First-principles data

Si: silicon with 2 Na and 1 H added, and 1 Si removed, in charge state −1, structure 4443df was studied in PBEsol, where its ΔE vs. initial structure equals 0.45 eV.